First-principles data

compound; space group; method; net moment [μB per atom]
manganese iron arsenide (Mn₂FeAs); F-43m; r2SCAN meta-GGA; 0.0
Zr-Mn-Zn compound Zr₅MnZn₄; P4/mmm; r2SCAN meta-GGA; 0.0
Cr2TaSe6; C2/m; r²SCAN+rVV10; 0.6
V-Fe-Zn compound VFe₄Zn; F-43m; r2SCAN meta-GGA; 1.2
BiUS4; P2/m; r²SCAN+rVV10; 0.0
Rb3In3RuO8; R-3m; r2SCAN meta-GGA; 0.0
C₉H₁₂ClCuN₅O₆; P-1; r²SCAN+rVV10; 0.0
Hf-Pd-Al compound Hf₂PdAl₃; P6₃/mmc; r2SCAN meta-GGA; 0.2
yttrium titanium tantalum silicide (Y₂TiTaSi₂); P-4m2; r2SCAN meta-GGA; 0.0
Sc-Zr-Zn compound ScZrZn₄; F-43m; r2SCAN meta-GGA; 0.3
Hf4CuZn3; P4/mmm; r2SCAN meta-GGA; 0.0
aluminum chromium vanadium selenide (AlCr₃VSe₈); R3m; r2SCAN meta-GGA; 0.8